Ba2PbGe (C2) by r2SCAN+SOC -> N(E) within ~0.4 eV of EF 0.402 states/eV per atom
Al₉CuMo₂ (P312) by r²SCAN -> N(E) within ~0.4 eV of EF 0.452 states/eV per atom
ordered Ta₀.₇₅Nb₀.₂₅Se₂ (R3m) by vdW-DF3-opt2 -> N(E) within ~0.4 eV of EF 0.661 states/eV per atom
Ti4S5Te3 (P3m1), on the lattice of Sn4S5Te3 by LDA -> N(E) within ~0.4 eV of EF 0.759 states/eV per atom